* HgP₄ [P2₁/c, No. 14], Se substitutional on P (Se_P) (next to 2 P), 1 in 24: r²SCAN lattice constant a 5.534 Å, lattice constant b 5.249 Å, lattice constant c 7.857 Å, change in volume per atom 0.556 %
* ScSbSe₂Te [R3m, No. 160], two-dimensional crystal, 3 layers: LDA (remark: doubtful) work function 5.78 eV
* ordered Ge₀.₅Si₀.₅O₂(110) [I4₁md, No. 109], 6.5 Å film: HSE06@PBE ionization potential 9.86 eV
* MgZnSiO4 [Imma], Ga substituting for Si, 1 in 4: LDA computed gap between filled and empty levels 0.000 eV
* antimony oxybromide [P4/nmm, No. 129], two-dimensional crystal, 2 layers: PBE+rVV10L electron affinity 5.07 eV
* silver copper sulfide(010) [Cmcm, No. 63], 13.4 Å film: GGA-PBEsol electron affinity 4.60 eV
* HgZnSSe(112̄0) [R3m, No. 160], 4.1 Å film: PBEsol+D3(BJ)+U (remark: doubtful: it includes the strain energy of another functional's geometry) surface energy 0.45 J/m²
* wurtzite aluminium phosphide(101̄0) [P6₃mc, No. 186], 6.7 Å film: PET-MAD-S 1.6 (machine-learned potential) surface energy 0.86 J/m²
* InAl₂P₃ [P3m1, No. 156]: GGA-PBE volume 22.6 Å³ per atom
* MoReSe4, sheet: GGA-PBEsol lattice constant a 3.189 Å, lattice constant b 5.682 Å, mean distance to the nearest neighbour 2.504 Å, height between the outermost atoms 3.590 Å, mean distance from Se to its 3 nearest neighbours 2.526 Å
* PdTe2, (10-10) film, about 11 Å thick: GGA-PBE lattice constant a 4.098 Å, lattice constant b 5.228 Å, mean distance to the nearest neighbour 2.676 Å, height between the outermost atoms 9.277 Å
* rocksalt yttrium mononitride, neutral Cu in an interstitial position (Cuᵢ), 32-atom cell, N-rich: MACE-MPA-0 (machine-learned potential) defect formation energy 5.03 eV
* niobium diselenide, As substitutional on Se (As_Se) in a sheet, under -0.75% of biaxial strain in its plane, 7.14% As: LDA density of states within about 0.4 eV of the Fermi level 0.693 states/eV per atom
* lead metasilicate [Pm3̄m, No. 221], F substitutional on O (F_O), 1 in 24: r²SCAN (remark: doubtful) net spin moment of the cell 0.407 μB, largest spin moment on one atom 0.033 μB
* WOS(100) [Cmmm, No. 65], 10.4 Å film: GGA-PBEsol density of states within about 0.2 eV of the Fermi level 0.675 states/eV per atom
* NaNCO(112̄0) [R3m, No. 160], 8.6 Å film: GGA-PBE computed band gap 4.65 eV